Computed values

In experiments on In0.5Ga0.5P (alloy, F-43m), the band gap is 1.98 eV. We ran M06-SX on trigonal ordered In0.5Ga0.5P in P3m1, trigonal and found that its calculated band gap is 1.53 eV.

When monoclinic WP4 (tungsten phosphide) in C2/c, monoclinic is calculated with r2SCAN (remark: doubtful), the electron-phonon coupling constant λ is 0.109 and the electrons' mean free path at 300 K is 29.59 nm.

When tetragonal Zn2SnS4 (zinc tin sulfide) in I-4, tetragonal is calculated with LDA, the lowest optical phonon at the zone centre (negative if imaginary) is 93.93 cm⁻¹.

When rhombohedral CHf2S in R3m, rhombohedral is calculated with SCAN, the volume is 14.6 Å³/atom.

When orthorhombic Au3Cu3Hf3Ti2Zr in Cmm2, orthorhombic ([001] axis strained uniaxially by -1.2%) is calculated with r2SCAN, the lattice constant a is 4.735 Å, the lattice constant b is 14.22 Å, the lattice constant c is 6.143 Å, the density is 12.08 g/cm³, the mean distance to the nearest neighbour is 2.737 Å and the shortest distance from Hf to its first shell of neighbours is 2.742 Å.

When orthorhombic IrB (iridium boride) in Cmcm, orthorhombic is calculated with r2SCAN, the density of states within about 0.2 eV of the Fermi level is 0.180 states/eV per atom and the mean Fermi velocity is 6.202 10⁵ m/s.

We ran r2SCAN on HfRhNiZn in I-4m2 and found that its density of states within about 0.2 eV of the Fermi level is 0.320 states/eV per atom, its mean Fermi velocity is 6.151 10⁵ m/s, its Drude plasma energy (mean over directions) is 4.893 eV, its Drude plasma energy (in the basal plane) is 2.804 eV, its Drude plasma energy (along c) is 7.490 eV and its resistivity times mean free path, ρλ (mean over directions) is 13.64 10⁻¹⁶ Ω m².

When monoclinic Ir2SSe5Zr in Cm, monoclinic (external pressure of 3 GPa) is calculated with rVV10, the lowest optical phonon at the zone centre (negative if imaginary) is 65.94 cm⁻¹.

When tetragonal La2Pt intermetallic in I4/mcm, tetragonal is calculated with r²SCAN+rVV10, the density of states within about 0.2 eV of the Fermi level is 1.030 states/eV per atom.

We ran rev-vdW-DF2 on rhombohedral ordered Mg0.2Zn0.8S in R3m, rhombohedral (constrained to the MgCd4S5 lattice) and found that its calculated band gap is 1.28 eV.

We ran HSE06 on Mn3NPt antiperovskite (constrained to the Mn3CuN lattice) and found that its lowest optical phonon at the zone centre (negative if imaginary) is 129.2 cm⁻¹.

When monoclinic Ge2S2Se4Te in C2, monoclinic ([010] axis strained uniaxially by -2%) is calculated with r²SCAN+rVV10, the density of states within about 0.2 eV of the Fermi level is 0.091 states/eV per atom, the energy relative to the unstrained cell is 2.757 meV/atom and the uniaxial stress, positive in tension is -1.844 GPa.

We ran r2SCAN on rhombohedral ordered Cd0.5Hg0.5Te in R3m, rhombohedral (remark: doubtful: the gap is so narrow that the bands may be crossed or inverted) and found that its calculated smallest direct gap is 0.131 eV.

We ran OFR2 on orthorhombic CuRh3Al4 intermetallic in Pmmm, orthorhombic and found that its density of states within about 0.2 eV of the Fermi level is 0.388 states/eV per atom.

We ran PBEsol on monoclinic Br4ORbTa in C2, monoclinic (remark: doubtful: it includes the strain energy of another functional's geometry) and found that its formation energy is -1.74 eV/atom.

When cubic Sc2IrCo intermetallic in Fm-3m, cubic is calculated with PBEsol, the magnetic moment is 0.05 μB/atom.